Calculated properties

Q: What does r²SCAN molecular dynamics give for the B primary knock-on atom (PKA) in BN (h-BN structure, bonded to 3 N, 192-atom cell, 0 K, r2SCAN+rVV10 lattice parameters, PKA direction [-0.46 -0.54 1 -0.4] in four-index notation, 46° off-bond, 1.0 Å impact parameter on the N atom 1.0 Å ahead, individual trajectory, recoil energy 24.8 eV)?
A: The final N$_{vac}$(B) is 1, the final N$_{vac}$(N) is 0.00, the number of surviving interstitials, off-site atoms and antisites is 8, the number of atoms that replaced another atom of the same element is 0.00 and the final displacement of the primary knock-on atom is 3.9 Å.